First-principles data

With PBEsol, we obtain for Pb$_{2}$TiTaO$_{6}$ in P4/mmm (-0.5% uniaxial strain along [100]) a density of states within about 0.2 eV of the Fermi level of 0.292 states/eV per atom, a spin polarisation near the Fermi level of 15.67 %, an energy relative to the unstrained cell of 0.363 meV/atom and a uniaxial stress, positive in tension of -1.520 GPa.